Calculated properties

a-HfO2 with an OH site density of 6.7 sites/nm², tetraisopropoxohafnium adsorbed on a full inhibitor layer of (dimethylamino)trimethylsilane (bound by SiMe3(NMe2) + H* → SiC3H9* + C2H7N; 2.5 per nm²), 1.19 nm² cell by r2SCAN+rVV10 (remark: crowded by its periodic images; one patch of a glass that a learned potential made) → shortest distance from the molecule's H to the surface's H 2.00 Å, height of the precursor's Hf above the undisturbed layer's top heavy atom 1.3 Å, net Bader charge of the adsorbed molecule 0.00 e